Calculated properties

Task: estimate the r²SCAN result for Mg$_{2}$Zr$_{2}$Au$_{2}$AgZn (P$\bar{4}$m2).
Answer: density 9.001 g/cm³, mean distance to the nearest neighbour 2.864 Å, lattice constant a 4.700 Å, lattice constant c 6.666 Å and mean distance from the Zr site to its 8 nearest neighbours 2.881 Å

Task: estimate the r²SCAN result for Ta2ZrTiSi2 (C2/m).
Answer: density 9.312 g/cm³, mean distance to the nearest neighbour 2.612 Å, mean distance from Ti to its 8 nearest neighbours 2.655 Å and mean distance from Zr to its 8 nearest neighbours 2.691 Å

Task: estimate the r²SCAN result for Ti$_{4}$N (Pm$\bar{3}$m).
Answer: density 4.745 g/cm³, mean distance to the nearest neighbour 2.251 Å, lattice constant a 4.158 Å and mean distance from the Ti site to its first shell of neighbours 2.653 Å

Task: estimate the r²SCAN result for orthorhombic Cd1 O2 Sr1 (Pnma).
Answer: density 6.372 g/cm³, mean distance to the nearest neighbour 2.318 Å, lattice constant a 5.973 Å, lattice constant b 3.459 Å, lattice constant c 11.71 Å and mean distance from the Cd site to its 4 nearest neighbours 2.256 Å

Task: estimate the r²SCAN result for Zr$_{2}$Sn (I4/mcm).
Answer: density 7.276 g/cm³, mean distance to the nearest neighbour 2.910 Å, lattice constant a 6.939 Å, lattice constant c 5.709 Å and mean distance from the Sn site to its 10 nearest neighbours 2.974 Å

Task: estimate the r²SCAN result for ZnCdN$_{12}$ (P1).
Answer: density 2.723 g/cm³, mean distance to the nearest neighbour 1.297 Å, lattice constant a 5.580 Å, lattice constant b 6.233 Å, mean distance from Zn to its 4 nearest neighbours 1.986 Å and mean distance from Cd to its 4 nearest neighbours 2.258 Å

Task: estimate the r²SCAN result for InB$_{4}$PSbAs$_{3}$ (P1).
Answer: density 5.434 g/cm³, mean distance to the nearest neighbour 2.126 Å, lattice constant a 5.098 Å, lattice constant b 6.170 Å, lattice constant c 6.229 Å and mean distance from Sb to its 3 nearest neighbours 2.286 Å

Task: estimate the r²SCAN result for Ru$_{7}$Rh (Fmm2).
Answer: density 12.45 g/cm³, mean distance to the nearest neighbour 2.638 Å, lattice constant a 5.409 Å, lattice constant b 8.533 Å, lattice constant c 9.366 Å and mean distance from the Rh site to its 12 nearest neighbours 2.676 Å

Task: estimate the r²SCAN result for HfNbC$_{2}$ (Pmmn).
Answer: density 10.37 g/cm³, mean distance to the nearest neighbour 2.261 Å, lattice constant a 3.217 Å, lattice constant b 4.561 Å, lattice constant c 6.447 Å and mean distance from the Nb site to its 6 nearest neighbours 2.265 Å

Q: What does r²SCAN give for Cu$_{5}$SnSi (P4/mmm)?
A: The density is 7.946 g/cm³, the mean distance to the nearest neighbour is 2.453 Å, the lattice constant a is 3.983 Å, the lattice constant c is 6.120 Å and the mean distance from the Cu site to its first shell of neighbours is 2.579 Å.

Task: estimate the HSE06 result for NaLuO2 (R3m).
Answer: density 6.974 g/cm³, mean distance to the nearest neighbour 2.302 Å, lattice constant a 3.313 Å, lattice constant c 17.28 Å and mean distance from the Lu site to its 6 nearest neighbours 2.246 Å

Q: What does r²SCAN give for TaVRu$_{2}$ (P4/mmm)?
A: The density is 12.34 g/cm³, the mean distance to the nearest neighbour is 2.671 Å, the lattice constant a is 4.240 Å, the lattice constant c is 3.250 Å and the mean distance from the Ta site to its 8 nearest neighbours is 2.671 Å.

Q: What does r²SCAN give for La6LuScO2 (Fm-3m) (+0.5% biaxial strain in the (001) plane)?
A: The density is 6.575 g/cm³, the mean distance to the nearest neighbour is 2.787 Å, the shortest distance from Lu to its first shell of neighbours is 3.640 Å, the longest distance from Lu to its first shell of neighbours is 3.657 Å and the strain normal to the (001) plane is -0.435 %.

Q: What does r²SCAN give for Rb$_{2}$KTeF (P4/mmm)?
A: The density is 3.671 g/cm³, the mean distance to the nearest neighbour is 2.937 Å, the mean distance from Rb to its 2 nearest neighbours is 2.742 Å and the mean distance from K to its 2 nearest neighbours is 2.682 Å.

Task: estimate the r²SCAN result for NaLi3H4Se4 (C2).
Answer: density 2.553 g/cm³, mean distance to the nearest neighbour 1.870 Å, lattice constant a 14.12 Å, lattice constant b 5.930 Å, lattice constant c 6.018 Å and β of the conventional cell 110.1 °

Q: What does r²SCAN give for MgHgO$_{2}$ (Pmmn)?
A: The density is 8.602 g/cm³ and the lattice constant a is 3.207 Å.

Task: estimate the r²SCAN result for Pb3CdSn2S6 (Amm2).
Answer: density 6.373 g/cm³, mean distance to the nearest neighbour 2.752 Å, lattice constant a 5.871 Å, lattice constant b 5.879 Å, lattice constant c 17.57 Å and mean distance from the S site to its 6 nearest neighbours 2.937 Å

Q: What does r²SCAN give for ZrV$_{3}$Co$_{2}$ (Fmm2)?
A: The density is 7.260 g/cm³, the mean distance to the nearest neighbour is 2.439 Å, the lattice constant a is 4.967 Å, the lattice constant b is 8.347 Å, the lattice constant c is 7.986 Å and the mean distance from V to its 15 nearest neighbours is 2.873 Å.

Task: estimate the HSE06 result for rhombohedral Au1 K4 Rb1 Sb2 (R-3m).
Answer: density 3.728 g/cm³, mean distance to the nearest neighbour 3.254 Å, lattice constant a 6.004 Å, lattice constant c 29.21 Å and mean distance from the Au site to its 2 nearest neighbours 2.650 Å

Task: estimate the r²SCAN result for ScCu$_{3}$ (Fm$\bar{3}$m).
Answer: density 7.028 g/cm³, mean distance to the nearest neighbour 2.625 Å, lattice constant a 6.061 Å and mean distance from the Cu site to its 8 nearest neighbours 2.625 Å

Q: What does r²SCAN give for Ti$_{3}$WCu$_{2}$ (P4/mmm)?
A: The density is 8.442 g/cm³, the mean distance to the nearest neighbour is 2.668 Å, the lattice constant a is 3.154 Å, the lattice constant c is 8.990 Å and the mean distance from the Cu site to its 14 nearest neighbours is 2.861 Å.

Task: estimate the HSE06 result for Pb$_{4}$Se$_{2}$STe (Cmmm).
Answer: density 7.967 g/cm³, mean distance to the nearest neighbour 3.052 Å, lattice constant a 8.776 Å, lattice constant b 12.41 Å, lattice constant c 4.388 Å and mean distance from Se to its 6 nearest neighbours 3.105 Å

Q: What does r²SCAN give for Ca3PF3 (P21/m)?
A: The density is 2.396 g/cm³, the mean distance to the nearest neighbour is 2.300 Å, the lattice constant a is 7.316 Å, the lattice constant b is 4.179 Å, the lattice constant c is 9.638 Å and the β of the conventional cell is 101.6 °.

Q: What does r²SCAN give for AlHf$_{2}$Ti (P4/mmm)?
A: The density is 9.269 g/cm³, the mean distance to the nearest neighbour is 2.989 Å, the lattice constant a is 3.038 Å, the lattice constant c is 8.380 Å and the mean distance from the Al site to its 12 nearest neighbours is 2.997 Å.

Task: estimate the GGA-PBEsol result for WAl (I4$_{1}$/amd).
Answer: density 11.73 g/cm³, mean distance to the nearest neighbour 2.686 Å, lattice constant a 4.408 Å, lattice constant c 6.144 Å and shortest distance from W to another atom 2.686 Å

Q: What does r²SCAN give for LaRhAl4Si2 (P4/mmm)?
A: The density is 4.653 g/cm³, the mean distance to the nearest neighbour is 2.548 Å, the lattice constant a is 4.247 Å, the lattice constant c is 8.030 Å and the mean distance from the La site to its 16 nearest neighbours is 3.319 Å.

Q: What does r²SCAN give for GeAs2 (Pa-3)?
A: The density is 5.938 g/cm³, the mean distance to the nearest neighbour is 2.469 Å, the lattice constant a is 6.290 Å and the mean distance from the Ge site to its 6 nearest neighbours is 2.643 Å.

Task: estimate the r²SCAN+D3(BJ) result for Nb$_{2}$O$_{2}$I$_{3}$Br (P1).
Answer: density 5.385 g/cm³, mean distance to the nearest neighbour 2.306 Å, lattice constant a 3.895 Å, lattice constant b 7.435 Å, lattice constant c 7.704 Å and mean distance from Br to its 2 nearest neighbours 2.596 Å

Task: estimate the r²SCAN result for Lu$_{2}$S (P6$_{3}$mc).
Answer: density 9.036 g/cm³, mean distance to the nearest neighbour 2.676 Å, lattice constant a 3.649 Å, lattice constant c 12.18 Å and mean distance from the Lu site to its 3 nearest neighbours 2.676 Å

Task: estimate the r²SCAN result for AgLiIn$_{2}$Se$_{4}$ (I$\bar{4}$).
Answer: density 5.038 g/cm³, mean distance to the nearest neighbour 2.583 Å, lattice constant a 6.079 Å, lattice constant c 11.78 Å and mean distance from the Ag site to its 4 nearest neighbours 2.657 Å

Task: estimate the GGA-PBEsol result for Al$_{8}$Cu$_{3}$Ir (P422).
Answer: density 5.601 g/cm³, mean distance to the nearest neighbour 2.522 Å, lattice constant a 6.012 Å, lattice constant c 4.911 Å, mean distance from Cu to its 10 nearest neighbours 2.546 Å and mean distance from Ir to its 10 nearest neighbours 2.548 Å

Q: What does r²SCAN give for InGa4AsN3Sb (Cm)?
A: The density is 6.207 g/cm³, the mean distance to the nearest neighbour is 2.101 Å, the lattice constant a is 12.17 Å, the lattice constant b is 3.576 Å, the lattice constant c is 9.017 Å and the β of the conventional cell is 120.4 °.